First-principles data

We ran r²SCAN on Cu<sub>2</sub>Si (Cmcm, no. 63) and found that its electrons per atom (filled shells, Cu 3d) is 9.7, its band centre from the Fermi level (filled shells, Cu 3d) is -4.07 eV, its electrons per atom (filled shells, Si 3p) is 3.2 and its band centre from the Fermi level (filled shells, Si 3p) is -5.06 eV.

We ran r²SCAN on P<sub>8</sub>VW<sub>3</sub> (Cm, no. 8) and found that its site moments (V) is 0.42 μB.

We ran r²SCAN on CLaMo<sub>2</sub>Si<sub>2</sub>Y (Cm, no. 8) and found that its formation energy is -0.60 eV per atom.

When CFSSc<sub>3</sub> (P2<sub>1</sub>/m, no. 11) is calculated with r²SCAN, the volume is 15.5 Å³ per atom.

When Sc2HfTiN4 (P2/m) is calculated with r²SCAN, the elastic constant (C46) is 6.5 GPa.

When Zn6P5 (R-3c) is calculated with r²SCAN, the mean Bader charge (Zn) is 0.64 e and the mean Bader charge (P) is -0.76 e.

We ran r²SCAN on Ir<sub>2</sub>LaScZr (I-4m2, no. 119) and found that its plasma frequency is 2.51 eV, its rms Fermi velocity is 2.66 ×10⁵ m/s, its resistivity times mean free path is 22.2 ×10⁻¹⁶ Ω m², its lowest plasma frequency is 2.27 eV, its highest plasma frequency is 2.62 eV and its resistivity times mean free path along best axis is 20.3 ×10⁻¹⁶ Ω m².

We ran r²SCAN on LaNiSb<sub>2</sub> (I4/mmm, no. 139) and found that its interband ε2 (3 eV) is 10 and its interband ε2 (5 eV) is 11.